Ba3BO7P (space group P6_3mc), holes | HSE06 with spin–orbit coupling | 600 K Seebeck coefficient when doped to 1e+18 carriers per cubic centimeter: 688 uV/K | 600 K Seebeck coefficient when doped to 1e+19 carriers per cubic centimeter: 490 uV/K | 600 K Seebeck coefficient when doped to 1e+20 carriers per cubic centimeter: 292 uV/K | 600 K Seebeck coefficient when doped to 1e+21 carriers per cubic centimeter: 101 uV/K
L-Mg2NF, electron transport | HSE06 with spin–orbit coupling | 600 K Seebeck coefficient when doped to 1e+18 carriers per cubic centimeter: -433 uV/K | 600 K Seebeck coefficient when doped to 1e+19 carriers per cubic centimeter: -240 uV/K | 600 K Seebeck coefficient when doped to 1e+20 carriers per cubic centimeter: -85 uV/K
CsCu2Cl3 (cesium copper chloride) (space group Cmcm), holes | r²SCAN with spin–orbit coupling (remark: The holes are so heavy that they may hop rather than move in bands, which the calculation assumes) | 600 K Seebeck coefficient when doped to 1e+18 carriers per cubic centimeter: 843 uV/K | 600 K Seebeck coefficient when doped to 1e+19 carriers per cubic centimeter: 644 uV/K | 600 K Seebeck coefficient when doped to 1e+20 carriers per cubic centimeter: 447 uV/K | 600 K Seebeck coefficient when doped to 1e+21 carriers per cubic centimeter: 253 uV/K
CsZn2HP2O8 (space group Cmce), electrons | r²SCAN with spin–orbit coupling | 600 K Seebeck coefficient when doped to 1e+18 carriers per cubic centimeter: -499 uV/K | 600 K Seebeck coefficient when doped to 1e+19 carriers per cubic centimeter: -303 uV/K | 600 K Seebeck coefficient when doped to 1e+20 carriers per cubic centimeter: -128 uV/K
LiLa4CuO8 (space group Cmmm), electrons | HSE06 with spin–orbit coupling | 600 K Seebeck coefficient when doped to 1e+18 carriers per cubic centimeter: -726 uV/K | 600 K Seebeck coefficient when doped to 1e+19 carriers per cubic centimeter: -527 uV/K | 600 K Seebeck coefficient when doped to 1e+20 carriers per cubic centimeter: -329 uV/K | 600 K Seebeck coefficient when doped to 1e+21 carriers per cubic centimeter: -133 uV/K
LaYCrN4 (space group P21/m), holes | r²SCAN with spin–orbit coupling | 600 K Seebeck coefficient when doped to 1e+18 carriers per cubic centimeter: 689 uV/K | 600 K Seebeck coefficient when doped to 1e+19 carriers per cubic centimeter: 491 uV/K | 600 K Seebeck coefficient when doped to 1e+20 carriers per cubic centimeter: 294 uV/K | 600 K Seebeck coefficient when doped to 1e+21 carriers per cubic centimeter: 108 uV/K
C12H12Br2CdN2O2 (space group P-1), electrons | HSE06 with spin–orbit coupling | 600 K Seebeck coefficient when doped to 1e+18 carriers per cubic centimeter: -676 uV/K | 600 K Seebeck coefficient when doped to 1e+19 carriers per cubic centimeter: -478 uV/K | 600 K Seebeck coefficient when doped to 1e+20 carriers per cubic centimeter: -280 uV/K | 600 K Seebeck coefficient when doped to 1e+21 carriers per cubic centimeter: -85 uV/K
Ba3Bi2O6 (barium bismuth oxide) (space group P-1), electron transport | HSE06 with spin–orbit coupling | 600 K Seebeck coefficient when doped to 1e+18 carriers per cubic centimeter: -710 uV/K | 600 K Seebeck coefficient when doped to 1e+19 carriers per cubic centimeter: -511 uV/K | 600 K Seebeck coefficient when doped to 1e+20 carriers per cubic centimeter: -313 uV/K | 600 K Seebeck coefficient when doped to 1e+21 carriers per cubic centimeter: -114 uV/K
Ga2ZnTe3Se (space group P1), holes | HSE06 with spin–orbit coupling | 600 K Seebeck coefficient when doped to 1e+18 carriers per cubic centimeter: 530 uV/K | 600 K Seebeck coefficient when doped to 1e+19 carriers per cubic centimeter: 338 uV/K | 600 K Seebeck coefficient when doped to 1e+20 carriers per cubic centimeter: 178 uV/K | 600 K Seebeck coefficient when doped to 1e+21 carriers per cubic centimeter: 75 uV/K
Ba3Sc2WO9 (barium scandium tungsten oxide) (space group P-3m1), electron transport | r²SCAN with spin–orbit coupling | 600 K Seebeck coefficient when doped to 1e+18 carriers per cubic centimeter: -733 uV/K | 600 K Seebeck coefficient when doped to 1e+19 carriers per cubic centimeter: -535 uV/K | 600 K Seebeck coefficient when doped to 1e+20 carriers per cubic centimeter: -342 uV/K | 600 K Seebeck coefficient when doped to 1e+21 carriers per cubic centimeter: -158 uV/K
Ca4Al6O12S (space group I-43m), holes | r²SCAN with spin–orbit coupling (remark: The holes are so heavy that they may hop rather than move in bands, which the calculation assumes) | 600 K Seebeck coefficient when doped to 1e+18 carriers per cubic centimeter: 825 uV/K | 600 K Seebeck coefficient when doped to 1e+19 carriers per cubic centimeter: 626 uV/K | 600 K Seebeck coefficient when doped to 1e+20 carriers per cubic centimeter: 428 uV/K | 600 K Seebeck coefficient when doped to 1e+21 carriers per cubic centimeter: 225 uV/K
TaPtAl (space group F-43m), holes | r²SCAN with spin–orbit coupling (remark: The undoped crystal's own electrons and holes change the coefficient by 10 μV/K or more up to 10¹⁸ per cm³ at 600 K and up to 10¹⁹ at 900 K, and the second set's often at heavier doping and lower temperature too. Those values hang on the gap, and on giving electrons and holes the same relaxation time. HSE06 gives these bands a gap of 1.12 eV) | 600 K Seebeck coefficient when doped to 1e+18 carriers per cubic centimeter: 636 uV/K | 600 K Seebeck coefficient when doped to 1e+19 carriers per cubic centimeter: 455 uV/K | 600 K Seebeck coefficient when doped to 1e+20 carriers per cubic centimeter: 260 uV/K | 600 K Seebeck coefficient when doped to 1e+21 carriers per cubic centimeter: 91 uV/K
La3Au3Sb4 (space group I-43d), electrons | r²SCAN with spin–orbit coupling (remark: The undoped crystal's own electrons and holes change the coefficient by 10 μV/K or more up to 10¹⁸ per cm³ at 600 K and up to 10¹⁹ at 900 K, and the second set's often at heavier doping and lower temperature too. Those values hang on the gap, and on giving electrons and holes the same relaxation time. r2SCAN usually makes a gap too narrow. HSE06 gives these bands a gap of 0.77 eV) | 600 K Seebeck coefficient when doped to 1e+18 carriers per cubic centimeter: -548 uV/K | 600 K Seebeck coefficient when doped to 1e+19 carriers per cubic centimeter: -379 uV/K | 600 K Seebeck coefficient when doped to 1e+20 carriers per cubic centimeter: -205 uV/K | 600 K Seebeck coefficient when doped to 1e+21 carriers per cubic centimeter: -70 uV/K
WCaSrBaO6 (space group P-1), electron transport | r²SCAN with spin–orbit coupling | 600 K Seebeck coefficient when doped to 1e+18 carriers per cubic centimeter: -702 uV/K | 600 K Seebeck coefficient when doped to 1e+19 carriers per cubic centimeter: -504 uV/K | 600 K Seebeck coefficient when doped to 1e+20 carriers per cubic centimeter: -310 uV/K | 600 K Seebeck coefficient when doped to 1e+21 carriers per cubic centimeter: -138 uV/K
KAlH4P4O14 (space group P-1), electrons | HSE06 with spin–orbit coupling | 600 K Seebeck coefficient when doped to 1e+18 carriers per cubic centimeter: -499 uV/K | 600 K Seebeck coefficient when doped to 1e+19 carriers per cubic centimeter: -303 uV/K | 600 K Seebeck coefficient when doped to 1e+20 carriers per cubic centimeter: -128 uV/K
KB21H18 (space group C2), electron transport | r²SCAN with spin–orbit coupling | 600 K Seebeck coefficient when doped to 1e+18 carriers per cubic centimeter: -733 uV/K | 600 K Seebeck coefficient when doped to 1e+19 carriers per cubic centimeter: -534 uV/K | 600 K Seebeck coefficient when doped to 1e+20 carriers per cubic centimeter: -336 uV/K | 600 K Seebeck coefficient when doped to 1e+21 carriers per cubic centimeter: -133 uV/K
HfS2 (hafnium(IV) sulfide) (space group R-3m), holes | r²SCAN with spin–orbit coupling (remark: The undoped crystal's own electrons and holes change the coefficient by 10 μV/K or more up to 10¹⁸ per cm³ at 900 K, and the second set's often at heavier doping and lower temperature too. Those values hang on the gap, and on giving electrons and holes the same relaxation time. r2SCAN usually makes a gap too narrow. HSE06 gives these bands a gap of 1.75 eV) | 600 K Seebeck coefficient when doped to 1e+18 carriers per cubic centimeter: 682 uV/K | 600 K Seebeck coefficient when doped to 1e+19 carriers per cubic centimeter: 484 uV/K | 600 K Seebeck coefficient when doped to 1e+20 carriers per cubic centimeter: 287 uV/K | 600 K Seebeck coefficient when doped to 1e+21 carriers per cubic centimeter: 107 uV/K
AgPtF5 (silver platinum fluoride) (space group C2/c), electron transport | HSE06 with spin–orbit coupling | 600 K Seebeck coefficient when doped to 1e+18 carriers per cubic centimeter: -769 uV/K | 600 K Seebeck coefficient when doped to 1e+19 carriers per cubic centimeter: -571 uV/K | 600 K Seebeck coefficient when doped to 1e+20 carriers per cubic centimeter: -372 uV/K | 600 K Seebeck coefficient when doped to 1e+21 carriers per cubic centimeter: -170 uV/K
WC-type tantalum(III) nitride, holes | HSE06 with spin–orbit coupling | 600 K Seebeck coefficient when doped to 1e+18 carriers per cubic centimeter: 31 uV/K | 600 K Seebeck coefficient when doped to 1e+19 carriers per cubic centimeter: 45 uV/K | 600 K Seebeck coefficient when doped to 1e+20 carriers per cubic centimeter: 70 uV/K
YBa2GeS5 (space group Cmc2_1), holes | r²SCAN with spin–orbit coupling (remark: The undoped crystal's own electrons and holes change the coefficient by 10 μV/K or more up to 10²¹ per cm³ at 300 K, up to 10²¹ at 600 K and up to 10²¹ at 900 K, and the second set's often at heavier doping and lower temperature too. Those values, of which some even have their sign reversed, hang on the overlap, and on giving electrons and holes the same relaxation time. r2SCAN can close a real gap. HSE06 gives these bands no gap) | 600 K Seebeck coefficient when doped to 1e+18 carriers per cubic centimeter: 0 uV/K | 600 K Seebeck coefficient when doped to 1e+19 carriers per cubic centimeter: 0 uV/K | 600 K Seebeck coefficient when doped to 1e+20 carriers per cubic centimeter: 0 uV/K | 600 K Seebeck coefficient when doped to 1e+21 carriers per cubic centimeter: -4 uV/K
stannite-type ZnCu2SiTe4, holes | r²SCAN with spin–orbit coupling (remark: The undoped crystal's own electrons and holes change the coefficient by 10 μV/K or more up to 10¹⁹ per cm³ at 600 K and up to 10¹⁹ at 900 K, and the second set's often at heavier doping and lower temperature too. Those values, of which some even have their sign reversed, hang on the gap, and on giving electrons and holes the same relaxation time. r2SCAN usually makes a gap too narrow. HSE06 gives these bands a gap of 0.84 eV) | 600 K Seebeck coefficient when doped to 1e+18 carriers per cubic centimeter: 141 uV/K | 600 K Seebeck coefficient when doped to 1e+19 carriers per cubic centimeter: 330 uV/K | 600 K Seebeck coefficient when doped to 1e+20 carriers per cubic centimeter: 168 uV/K | 600 K Seebeck coefficient when doped to 1e+21 carriers per cubic centimeter: 70 uV/K
Sr2NF (space group Fd-3m), electrons | HSE06 with spin–orbit coupling | 600 K Seebeck coefficient when doped to 1e+18 carriers per cubic centimeter: -459 uV/K | 600 K Seebeck coefficient when doped to 1e+19 carriers per cubic centimeter: -265 uV/K | 600 K Seebeck coefficient when doped to 1e+20 carriers per cubic centimeter: -103 uV/K
C2H4AgN5O5 (space group Cc), electron transport | r²SCAN with spin–orbit coupling (remark: The electrons are so heavy that they may hop rather than move in bands, which the calculation assumes) | 600 K Seebeck coefficient when doped to 1e+18 carriers per cubic centimeter: -821 uV/K | 600 K Seebeck coefficient when doped to 1e+19 carriers per cubic centimeter: -623 uV/K | 600 K Seebeck coefficient when doped to 1e+20 carriers per cubic centimeter: -424 uV/K | 600 K Seebeck coefficient when doped to 1e+21 carriers per cubic centimeter: -225 uV/K
Rb2ZrF6 (rubidium hexafluorozirconate) (space group P-3m1), electron transport | r²SCAN with spin–orbit coupling (remark: The electrons are so heavy that they may hop rather than move in bands, which the calculation assumes) | 600 K Seebeck coefficient when doped to 1e+18 carriers per cubic centimeter: -818 uV/K | 600 K Seebeck coefficient when doped to 1e+19 carriers per cubic centimeter: -620 uV/K | 600 K Seebeck coefficient when doped to 1e+20 carriers per cubic centimeter: -422 uV/K | 600 K Seebeck coefficient when doped to 1e+21 carriers per cubic centimeter: -227 uV/K